Simulation summary

Formula, Space group, System, Functional, Remark, Net spin on all the Rh atoms [electrons], Net spin on all the Si atoms [electrons]
diamond cubic Si, Fd-3m, "Rh on Si's site, charge 0, spin 1/2, about C3v symmetry", DD-PBE0 on HSE06 geometries, sensitive to the k-mesh, 0.21, 0.79